Simulation summary

Calculations on Zn2Be3Te5 [I-4m2] with DFT (r2SCAN) yield a crystallographic density Dx of 5.298 g/cm³, a mean NN distance of 2.502 angstrom, a cell parameter a of 4.121 angstrom, a lattice constant c of 29.37 angstrom and a mean Be-site bond distance (CN = 4) of 2.476 angstrom. With DFT (PBEsol), we obtain for trigonal CTiV [P3m1] (SL with (m, n) = (1, 1)) a crystallographic density Dx of 5.308 g/cm³, a mean NN distance of 2.042 angstrom, a cell parameter a of 2.930 angstrom, a lattice constant c of 4.664 angstrom, a mean bond length at the V site for 3-fold coordination of 2.013 angstrom and a mean bond length at the Ti site for 3-fold coordination of 2.099 angstrom. With DFT (r2SCAN), we obtain for orthorhombic Ca2ThTeS3 [Amm2] a crystallographic density Dx of 4.377 g/cm³, a mean NN distance of 2.856 angstrom, a cell parameter a of 4.203 angstrom, a length of lattice vector b of 12.13 angstrom, a lattice constant c of 7.978 angstrom and a mean bond length at the Te site for 4-fold coordination of 3.184 angstrom. With DFT (r2SCAN), we obtain for HgZn4Se4Te [Imm2] a crystallographic density Dx of 6.001 g/cm³, a mean NN distance of 2.504 angstrom, a cell parameter a of 4.121 angstrom, a length of lattice vector b of 4.139 angstrom, a lattice constant c of 29.38 angstrom and a mean Hg-site bond distance (CN = 4) of 2.727 angstrom.